DFT results

Task: estimate the revPBE result for tetragonal O6PbSr2Ti (space group P4/mmm).
Answer: computed energy band gap 0.40 eV